Computed values

| formula | space group | case | functional | remark | result |
|---|---|---|---|---|---|
| stibnite Sb2S3 | Pnma | hydrogen substitutional on sulfur (H_S), on the 4c site with 3 Sb neighbours at a mean 2.75 Å | r2SCAN+rVV10 with HSE06 band edges | a further charge may be stable; this method missed its lab check | highest stable charge 1 e; lowest stable charge -1 e |
| gas-phase ion-pair formation e⁻ + GaMe3(NHMe2) → GaMe2(NHMe2)⁺ + CH3⁻ + e⁻ | - | - | CCSD(T)//ωB97X-D3(BJ) | not checked against measurements | thermochemical threshold energy at 0 K 8.09 eV |